Simulation summary

We ran r2SCAN on beryllium phosphide (BeP) (No. 216) and found that its volume per atom is 15 Å³ per atom.
When a L10 NiPt(110) slab (No. 123) is calculated with r2SCAN, the surface energy per unit area is 1.6 J/m^2.
When O12 Si1 V5 (No. 10) is calculated with r2SCAN+U, the maximum local magnetic moment is 0.78 Bohr magnetons, the saturation magnetisation μ_0M_s is 0.00 T and the energy gain of the FM state over the most stable alternative spin configuration is -6 meV per magnetic atom.
When silver hafnium oxide (Ag2HfO3) (No. 167) is calculated with r2SCAN, the magnetization M is 0.0 μB/atom.
When Se1 Si1 Te1 (No. 12) is calculated with HSE06, the calculated minimum direct band gap is 1.76 eV.
Measurements on Sc2S3 (Fddd) find a cohesive energy of 5.71 eV per atom (heats of formation). We ran diffusion Monte Carlo on cohesion (with LDA's fixed nodes) on Sc2S3 (Fddd) and found that its DMC cohesive energy is 5.46 eV/atom.
We ran r2SCAN on K2Ba2GaGe2 (Pmmn) and found that its calculated VBM–CBM gap is 0.0 eV.
We ran r2SCAN+U on cesium cobalt oxide (CsCoO2) (No. 122) and found that its calculated minimum direct band gap is 1.60 eV.
We ran r2SCAN+U+rVV10 on Bi2Co2O5 (Pba2) and found that its formation energy is -1.2 eV/atom.
We ran r2SCAN on 3R-NbSe2 (R3m) and found that its largest transfer integral within the frontier d-band manifold is 0.860 eV, its on-site energy spread within the frontier d manifold is 2.24 eV, its bandwidth W of the frontier d manifold is 5.21 eV and its dimensionality of the strong-hopping network is 2.
When bismuth sulfide (Bi3S5) (No. 12) is calculated with r2SCAN+rVV10, the density is 6.70 g cm⁻³, the energy relative to competing phases is 23 meV/atom and the cohesion energy is 3.28 eV/atom.
We ran r2SCAN+rVV10 on Li2C2O4·8H2O (P-1) and found that its incompressibility is 26 GPa.
When double perovskite La2MgSnO6 is calculated with r2SCAN, the density is 6.61 g cm⁻³, the energy relative to competing phases is -13 meV/atom and the cohesion energy is 6.06 eV/atom.
We ran r2SCAN on YMgZrN3 (Cmcm) and found that its volume per atom is 14 Å³ per atom.
We ran r2SCAN on titanium niobium carbide (Ti2Nb3C) (No. 139) and found that its calculated VBM–CBM gap is 0.0 eV.
We ran r2SCAN on VMnH4 (R-3m) and found that its maximum local magnetic moment is 3.22 Bohr magnetons, its saturation magnetisation μ_0M_s is 0.00 T, its magnitude of the spin polarization at the Fermi level is 0.00 % and its energy gain of the FM state over the most stable alternative spin configuration is -107.3 meV per magnetic atom.
We ran the learned potential PET-MAD, at its own relaxed structure and not DFT's on La3Ge2 (I4/mmm) and found that its MLIP-relaxed volume is 35.15 Å³ per atom, its MLIP formation energy (MLIP-relaxed structures) is -0.666 eV/atom and its ΔE_MLIP vs. competing phases (all phases MLIP-relaxed) is 237 meV/atom.
When sodium lithium gallium germanide (NaLiGaGe) (No. 164) is calculated with r2SCAN, the density is 3.73 g cm⁻³, the energy relative to competing phases is 22 meV/atom, the cohesion energy is 2.62 eV/atom and the density of states at the Fermi level is 0.06 per eV per atom.
We ran PBEsol on cobalt nickel carbide (Co3Ni3C) (No. 164) (remark: the magnetic order is undecided) and found that its magnetization M is 0.0 μB/atom.
We ran r2SCAN on Hf6Ge (Pbcm) and found that its volume per atom is 22 Å³ per atom.
We ran r2SCAN+rVV10 on a (001)-oriented surface of barium vanadium sulfide (BaV2S5) (No. 59) and found that its ionization energy is 4.9 eV.
When B2SeS2 (C2) is calculated with r2SCAN+rVV10, the formation energy is -0.4 eV/atom.
We ran r2SCAN+rVV10 on C1 O4 Ta1 (No. 14) and found that its density is 5.58 g cm⁻³, its energy relative to competing phases is 69 meV/atom and its cohesion energy is 6.85 eV/atom.
When the Ti-V-Ga compound TiV5Ga2 (No. 132) is calculated with r2SCAN, the formation energy is -0.3 eV/atom.